When MgGa2O3Se (P1) is calculated with SevenNet-l3i5 (machine-learned potential), the bulk modulus K is 70 GPa.